{"formula": "acetic acid adsorbed on Ir(111), with a quarter layer of O in fcc hollows (2×2)", "case": "adsorbed without dissociation, 0.98/nm²", "xc": "rev-vdW-DF2", "remark": "at best metastable, as a reacted form is lower in r2SCAN+rVV10", "shortest bond from adsorbate O to surface Ir [Å]": 2.14}